Calculated properties

Within r2SCAN, the (001) surface of BaIrIn2 (space group Cmcm) (4.0 Å film) is found to have a ⟨d_NN⟩ of 2.803 Å, a distance between the top and bottom atomic planes of the slab of 3.007 Å and a smallest interatomic separation of 2.729 Å.
orthorhombic Fe4NiAl3 (space group Cmmm) was studied in LDA (remark: doubtful: the cell and its end members may not have kept one structure), where its ΔH_mix relative to Fe5Al3 (Cmmm) and Ni5Al3 (Cmmm) equals 112.0 meV atom⁻¹.
Within r2SCAN, a Sb(Se) center (next to 6 Ge) in monoclinic Sn2Ge5Se2Te5 (space group Cm) (substituted fraction x = 1/6) is found to have a cell length a of 7.798 Å, a lattice parameter b of 4.157 Å, a unit-cell edge length c of 24.64 Å, a ⟨d⟩ from the doped site to its 6 NNs of 2.930 Å and a volume change per atom of 0.128 %.
A neutral H interstitial in NbWTi2O8 (space group Cmm2) (24-atom cell) was studied in SG4, where its DOS near E_F (about ±0.4 eV) equals 0.462 states/eV per atom.
A (111) slab of cubic Ni8N (space group Fm-3m) (16.4 Å thick layer) was studied in HISS, where its largest single-site spin moment (m_max) equals 0.968 μ_B.
An As(Ga)⁰ center (site 5 of 6) in triclinic Ga6P2AsSb3 (space group P1) (24-atom cell, μ_i = μ_i(pure element)) was studied in HSE06 (remark: doubtful: it includes the strain energy of another functional's geometry), where its energy of formation equals 2.00 eV.
Within LDA, rhombohedral Hf4C3 (space group R-3m) is found to have a DOS near E_F (about ±0.2 eV) of 0.365 states/eV per atom.
A V(Pb)⁰ center in monoclinic AgPbBr3 (space group Pm) (35-atom cell, μ_i = μ_i(pure element)) was studied in PBEsol (remark: doubtful), where its energy of formation equals 2.97 eV.
Re substituting for Zr (4-fold site) in Zr3GeO8 (space group I-42m) (8.33% Re) was studied in r²SCAN+D3(BJ)-ATM (remark: doubtful: differences from other cells or methods may come from unequal k-meshes, smearings or other settings), where its largest single-site spin moment (m_max) equals 0.543 μ_B.
Within HSE06, monoclinic La3NTeSe (space group P21/m) is found to have a DOS near E_F (about ±0.4 eV) of 0.360 states/eV per atom.
tetragonal Ba3MgAg2 (space group P4/mmm) was studied in r²SCAN+SOC, where its DOS near E_F (about ±0.4 eV) equals 0.866 states/eV per atom.
monoclinic BaIrO4 (space group C2/c) was studied in PBEsol, where its formation energy equals -1.50 eV atom⁻¹.
Within HSE06, a v(V)⁰ center (next to 1 Cr, 4 Mn and 9 V) in tetragonal V4CrMn (space group P4/mmm) (calculated in a cell of 24 atoms) is found to have a DOS near E_F (about ±0.4 eV) of 0.742 states/eV per atom.
A v(C)⁰ center (next to 5 Ti and 1 V) in monoclinic Ti5VC3N3 (space group Pm) (calculated in a cell of 24 atoms) was studied in r2SCAN, where its DOS near E_F (about ±0.4 eV) equals 0.419 states/eV per atom.
A neutral Zn vacancy in MgCdZnO3 (space group P63mc) (48-atom cell) was studied in PBEsol+SOC (remark: doubtful: the moment doesn't fit the electron count, so bands are partly filled on this k-mesh), where its total spin moment m_s of the cell equals 1.672 μ_B, its largest single-site spin moment (m_max) equals 0.378 μ_B and its maximum magnitude of the site-projected orbital moment equals 0.007 μ_B.
Within SCAN+rVV10, monoclinic ordered Sr0.2Ca0.8O (space group C2/m) is found to have a calculated widest gap in the density of states around E_F of 4.012 eV and a calculated HOMO-LUMO gap of 4.012 eV.
Within r2SCAN, Ga3PAs2 (space group C2) is found to have a cell length a of 12.50 Å, a lattice parameter b of 5.589 Å, a unit-cell edge length c of 7.916 Å, a calculated density of 4.938 g/cm^3, a ⟨d_NN⟩ of 2.399 Å and a lattice angle β of the conventional cell of 108.4 °.
Within PET-OMAD-S (machine-learned potential), Hf4GaSnN2 (space group P-6m2) is found to have an elastic stiffness coefficient c44 of 94.30 GPa, a Poisson's ratio (Hill) of 0.281, a longitudinal wave speed c_L in a polycrystal of 4.537 km s⁻¹, a speed of sound (shear waves, polycrystal) of 2.503 km s⁻¹ and a Debye temperature derived from elastic moduli of 331.4 K.
Within HSE06, a (101) slab of tetragonal NbV4Mn5 (space group P4/mmm) (8.5 Å thick layer) is found to have an E_vac − E_F of 3.95 eV.
Within HSE06+D3, a two-dimensional crystal of monoclinic ordered HfS1.5Se0.5 (space group Pm) (layer count 4) (remark: doubtful) is found to have a CBM depth below vacuum of 5.06 eV.
A Zr(Hf) center in trigonal Ba3ScHf2O9 (space group P-3m1) (substituted fraction x = 1/4) was studied in PBEsol, where its DOS near E_F (about ±0.4 eV) equals 0.625 states/eV per atom.
A Mg(Cu)⁰ center in cubic MgYNiCu (space group F-43m) (32-atom cell, μ_i = μ_i(pure element)) was studied in rMS-RPBEl (remark: doubtful: it includes the strain energy of another functional's geometry), where its energy of formation equals 0.77 eV.
An Au(Pt) center in cubic Ti6PtSn (space group Pm-3) (substituted fraction x = 1/4) was studied in rev-vdW-DF2, where its DOS near E_F (about ±0.4 eV) equals 1.189 states/eV per atom.
Within HSE12, a Cd(Li) center in rhombohedral ordered K2.5Li0.5Sb (space group R-3m) (substituted fraction x = 1/4) (remark: doubtful) is found to have a total spin moment m_s of the cell of 1 μ_B.